Simulation summary

crystal; system; functional; log10 of the forward rate constant in s⁻¹ at 200 °C; log10 of the forward rate constant in s⁻¹ at 300 °C; log10 of the forward rate constant in s⁻¹ at 400 °C; log10 of the reverse rate coefficient in s⁻¹ per surface site at 300 °C, for unit coverages of the reacting species
loss of one H atom from adsorbed HCOOH to the Ru(0001) surface, leaving COOH* and H*, at a CH3 precoverage of 5.9 per nm²; 1.02 nm² cell; harmonic transition-state theory on RPBE//rev-vdW-DF2; 5.5; 6.7; 7.6; 0.1